DFT results

At the mBEEF level, rhombohedral Ir3Al4(0001) (space group R-3m) (slab thickness = 6.7 Å) (remark: doubtful: it includes the strain energy of another functional's geometry) shows a surface energy of 1.8 J/m2.
According to HSE06, orthorhombic BaCaHgBi2(110) (space group Cmc2_1) (slab thickness = 9.4 Å) (remark: doubtful: it includes the strain energy of another functional's geometry) has a surface energy of 0.6 J/m2.
At the PBEsol level, the (100) surface of Mg2Zn2Al (space group P4/mbm) (13.2 Å film) shows a surface energy of 1.1 J/m2.
According to HSE06, orthorhombic Mg3Ag3Zn2(010) (space group Immm) (slab thickness = 11.2 Å) (remark: doubtful: it includes the strain energy of another functional's geometry) has a surface energy of 0.8 J/m2.